[DFT (r2SCAN)] Li2BaMg2Si2 (R-3m): onset of interband transitions = 0.89 eV, solar-weighted absorptance of an optically thick sample = 57 %, visible light transmission (VLT) through a 10 nm film = 30 %, width of the hyperbolic region = 0.00 eV, ⟨ε2^inter⟩ (800–2500 nm) = 6.1
[r2SCAN+rVV10] TiH2Se2 (C2/m): onset of interband transitions = 0.45 eV, solar-weighted absorptance of an optically thick sample = 66 %, visible light transmission (VLT) through a 10 nm film = 70 %, width of the hyperbolic region = 0.03 eV, ⟨ε2^inter⟩ (800–2500 nm) = 9.9
[DFT (r2SCAN)] Ag2SbAsS4 (Imma): onset of interband transitions = 1.03 eV, solar-weighted absorptance of an optically thick sample = 48 %, visible light transmission (VLT) through a 10 nm film = 12 %, width of the hyperbolic region = 0.00 eV, ⟨ε2^inter⟩ (800–2500 nm) = 4.7
[DFT (r2SCAN)] CoAuSe2 (P63/mmc): onset of interband transitions = 1.00 eV, solar-weighted absorptance of an optically thick sample = 58 %, visible light transmission (VLT) through a 10 nm film = 29 %, width of the hyperbolic region = 0.00 eV, ⟨ε2^inter⟩ (800–2500 nm) = 3.2
[r2SCAN+rVV10] Rb2Zn5Sb4 (Cmcm): onset of interband transitions = 0.83 eV, solar-weighted absorptance of an optically thick sample = 56 %, visible light transmission (VLT) through a 10 nm film = 27 %, width of the hyperbolic region = 0.00 eV, ⟨ε2^inter⟩ (800–2500 nm) = 4.2
[r2SCAN+rVV10] YScIn2Te4 (P2/m): onset of interband transitions = 1.18 eV, solar-weighted absorptance of an optically thick sample = 62 %, visible light transmission (VLT) through a 10 nm film = 32 %, width of the hyperbolic region = 0.00 eV, ⟨ε2^inter⟩ (800–2500 nm) = 1.0
[r2SCAN+U] brownmillerite Ca2MnAlO5: onset of interband transitions = 0.94 eV, solar-weighted absorptance of an optically thick sample = 88 %, visible light transmission (VLT) through a 10 nm film = 82 %, width of the hyperbolic region = 0.00 eV, ⟨ε2^inter⟩ (800–2500 nm) = 0.92
[r2SCAN+rVV10] Ba11Sb10 (Immm): onset of interband transitions = 0.69 eV, solar-weighted absorptance of an optically thick sample = 62 %, visible light transmission (VLT) through a 10 nm film = 34 %, width of the hyperbolic region = 0.00 eV, ⟨ε2^inter⟩ (800–2500 nm) = 3.9
[DFT (r2SCAN)] Ba3SrB24 (P4/mmm): onset of interband transitions = 1.87 eV, solar-weighted absorptance of an optically thick sample = 72 %, visible light transmission (VLT) through a 10 nm film = 56 %, width of the hyperbolic region = 0.00 eV, ⟨ε2^inter⟩ (800–2500 nm) = 0.04
[DFT (r2SCAN)] CaYCuAs2 (P63mc): onset of interband transitions = 1.28 eV, solar-weighted absorptance of an optically thick sample = 58 %, visible light transmission (VLT) through a 10 nm film = 21 %, width of the hyperbolic region = 0.00 eV, ⟨ε2^inter⟩ (800–2500 nm) = 0.63
[r2SCAN+rVV10] HfSnSe4 (P2/m): onset of interband transitions = 0.82 eV, solar-weighted absorptance of an optically thick sample = 68 %, visible light transmission (VLT) through a 10 nm film = 47 %, width of the hyperbolic region = 0.00 eV, ⟨ε2^inter⟩ (800–2500 nm) = 2.3
[DFT (r2SCAN)] DyH3 (P-3c1): onset of interband transitions = 2.07 eV, solar-weighted absorptance of an optically thick sample = 76 %, visible light transmission (VLT) through a 10 nm film = 74 %, width of the hyperbolic region = 0.00 eV, ⟨ε2^inter⟩ (800–2500 nm) = 0.00
[r2SCAN+U] Sr2FeMoO6 (C2/m): onset of interband transitions = 0.73 eV, solar-weighted absorptance of an optically thick sample = 82 %, visible light transmission (VLT) through a 10 nm film = 93 %, width of the hyperbolic region = 0.10 eV, ⟨ε2^inter⟩ (800–2500 nm) = 3.7
[r2SCAN+rVV10] NiPdS4 (C2/c): onset of interband transitions = 0.41 eV, solar-weighted absorptance of an optically thick sample = 62 %, visible light transmission (VLT) through a 10 nm film = 44 %, width of the hyperbolic region = 0.00 eV, ⟨ε2^inter⟩ (800–2500 nm) = 12
[DFT (r2SCAN)] FrEuF3 (Pm-3m): onset of interband transitions = 2.07 eV, solar-weighted absorptance of an optically thick sample = 93 %, visible light transmission (VLT) through a 10 nm film = 86 %, ⟨ε2^inter⟩ (800–2500 nm) = 0.07
[r2SCAN+rVV10] PbSe2 (I4/mcm): onset of interband transitions = 0.45 eV, solar-weighted absorptance of an optically thick sample = 61 %, visible light transmission (VLT) through a 10 nm film = 36 %, width of the hyperbolic region = 0.00 eV, ⟨ε2^inter⟩ (800–2500 nm) = 5.0
[DFT (r2SCAN)] Cu4SiP10 (R3m): onset of interband transitions = 0.86 eV, solar-weighted absorptance of an optically thick sample = 59 %, visible light transmission (VLT) through a 10 nm film = 30 %, width of the hyperbolic region = 0.00 eV, ⟨ε2^inter⟩ (800–2500 nm) = 2.9
[r2SCAN+rVV10] NbPo2 (R3m): onset of interband transitions = 0.33 eV, solar-weighted absorptance of an optically thick sample = 60 %, visible light transmission (VLT) through a 10 nm film = 36 %, width of the hyperbolic region = 0.00 eV, ⟨ε2^inter⟩ (800–2500 nm) = 9.6
[r2SCAN+rVV10] YBiPdSe3 (Cmcm): onset of interband transitions = 0.75 eV, solar-weighted absorptance of an optically thick sample = 58 %, visible light transmission (VLT) through a 10 nm film = 28 %, width of the hyperbolic region = 0.00 eV, ⟨ε2^inter⟩ (800–2500 nm) = 4.2
[DFT (r2SCAN)] AuTaS2 (P63/mmc): onset of interband transitions = 0.73 eV, solar-weighted absorptance of an optically thick sample = 60 %, visible light transmission (VLT) through a 10 nm film = 31 %, width of the hyperbolic region = 0.00 eV, ⟨ε2^inter⟩ (800–2500 nm) = 6.0
[r2SCAN+rVV10] Ba2ScTaSe6 (R-3m): onset of interband transitions = 0.32 eV, solar-weighted absorptance of an optically thick sample = 66 %, visible light transmission (VLT) through a 10 nm film = 49 %, width of the hyperbolic region = 0.00 eV, ⟨ε2^inter⟩ (800–2500 nm) = 6.6
[DFT (r2SCAN)] AgAuF2 (R-3m): onset of interband transitions = 2.81 eV, solar-weighted absorptance of an optically thick sample = 81 %, visible light transmission (VLT) through a 10 nm film = 85 %, width of the hyperbolic region = 0.00 eV, ⟨ε2^inter⟩ (800–2500 nm) = 0.05
[DFT (r2SCAN)] Na2Cu2SnS4 (C2/m): onset of interband transitions = 0.57 eV, solar-weighted absorptance of an optically thick sample = 73 %, visible light transmission (VLT) through a 10 nm film = 70 %, width of the hyperbolic region = 0.00 eV, ⟨ε2^inter⟩ (800–2500 nm) = 3.1
[r2SCAN+rVV10] Sr5Cd2Sb5F (Cmcm): onset of interband transitions = 1.08 eV, solar-weighted absorptance of an optically thick sample = 66 %, visible light transmission (VLT) through a 10 nm film = 41 %, width of the hyperbolic region = 0.00 eV, ⟨ε2^inter⟩ (800–2500 nm) = 0.96